Calculated properties

At the HSE06 level, the (100) facet of GaIn₂Te₂Se [Imm2] (4.2 Å film) shows a vacuum work function of 4.9 eV.
According to MS1, the (100) surface of AgBiSTe [P4/nmm] (11.7 Å film) has a vacuum work function of 4.8 eV.
At the PBEsol level, a (100) film of VGeSb (about 7 Å thick (on the ordered crystal's own axes), with Ti for the outermost V) shows a vacuum work function of 4.1 eV.
According to r²SCAN, the (110) surface of RhCo [I41/amd] (7.7 Å film) has a vacuum work function of 4.6 eV.
According to PBEsol, a (010) film of ZnHf₂Si (about 9 Å thick (on the ordered crystal's own axes), with Ga for the outermost Zn) has a vacuum work function of 4.1 eV.
According to HSE06, the (010) surface of Cu2InSe2S [Cc] (17.6 Å film) has a vacuum work function of 6.0 eV.
According to LDA, a sheet of TlHgF₆ [P1̄] (2 layers) has a vacuum work function of 9.1 eV.
At the PBEsol level, the (112̄0) facet of Ba₃As [R3̄m] (6.9 Å film) shows a vacuum work function of 2.5 eV.
At the r²SCAN level, the (010) surface of Sc6AsS5 [C2/m] (5.5 Å film) shows a vacuum work function of 2.7 eV.
According to HSE06, the (101̄0) facet of Sn₂Ga₃PtY₃ [P6̄2m] (6.3 Å film) (remark: doubtful) has a vacuum work function of 3.6 eV.
At the PBEsol level, the (0001) facet of Ru₃Ta [P6₃/mmc] (4.3 Å film) shows a vacuum work function of 4.8 eV.
According to r²SCAN, the (112̄0) facet of AgBaSi [P6₃/mmc] (4.4 Å film) has a vacuum work function of 2.9 eV.
According to vdW-DF-cx, the (0001) facet of Mo₄V [R3̄m] (17.9 Å film) has a vacuum work function of 3.6 eV.
At the PBEsol level, the (110) facet of L10 NiCo [P4/mmm] (6.9 Å film) shows a vacuum work function of 4.8 eV.
At the BEEF-vdW level, the (100) facet of Al₂Rh₂Ca [P4/mbm] (11.1 Å film) shows a vacuum work function of 4.6 eV.
At the HSE06 level, the (110) facet of In₃AuTi₄ [P4/mmm] (4.2 Å film) shows a vacuum work function of 4.2 eV.
According to r2SCAN+SOC, the (101̄1) facet of Cu₂Hf [P6/mmm] (11.2 Å film) has a vacuum work function of 4.3 eV.
At the LDA level, a sheet of V₂Te₃ [C2/m] (2 layers) shows a vacuum work function of 4.8 eV.
At the r²SCAN level, the (100) facet of Rh₃YP [I4mm] (5.9 Å film) shows a vacuum work function of 4.2 eV.
According to PBEsol, the (110) surface of HfZr5In4 [P4/mmm] (4.4 Å film) has a vacuum work function of 3.9 eV.
At the r²SCAN level, the (001) facet of Zn₂PdBa [Cmcm] (15.1 Å film) shows a vacuum work function of 3.4 eV.
At the r2SCAN+SOC level, the (100) facet of Ga₂Au₂Y [I4/mmm] (6.0 Å film) shows a vacuum work function of 4.0 eV.
At the r²SCAN level, the (100) facet of NbTiSb [P4/nmm] (8.8 Å film) shows a vacuum work function of 3.8 eV.
According to PBEsol, the (111) facet of MnSb₂ [Pa3̄] (11.2 Å film) has a vacuum work function of 4.6 eV.
According to r²SCAN, the (100) surface of Sc6Zr2O [C2/m] (5.8 Å film) has a vacuum work function of 3.4 eV.
According to PBEsol, the (110) facet of Mo₃Nb₂Ta [P4/mmm] (6.8 Å film) has a vacuum work function of 4.7 eV.
According to PBEsol, the (101) facet of ZnIr₃Ru₂ [P4/mmm] (13.1 Å film) has a vacuum work function of 4.7 eV.
According to BEEF-vdW, the (100) facet of orthorhombic CuSrO₂ (8.9 Å film) has a vacuum work function of 3.3 eV.
At the HSEsol level, the (010) surface of BaAs3 [P21/c] (11.7 Å film) shows a vacuum work function of 4.1 eV.
According to PBEsol, the (100) facet of Al₂Au₂Dy [P4/nmm] (4.3 Å film) has a vacuum work function of 3.9 eV.
At the HSEsol level, the (101̄0) facet of D019 GaFe₃ (8.8 Å film) (remark: doubtful) shows a vacuum work function of 4.6 eV.
At the PBEsol level, the (100) facet of Ir₃FeRu [C2/m] (9.7 Å film) shows a vacuum work function of 5.1 eV.